Task: estimate the HSE06-D3(BJ)//r2SCAN+rVV10 result for bis(ethylcyclopentadienyl)ruthenium adsorbed on methyl-terminated amorphous SiO2 with residual OH (2.8 Si-CH3 and 1.4 OH per nm²), a model of SiOCH (lateral cell area: 1.45 nm²) (remark: not checked against measurements; one patch of a glass that a learned potential made; the slab may have a lower form).
Answer: ΔE_ads for the molecularly adsorbed state (negative = stable) -0.97 eV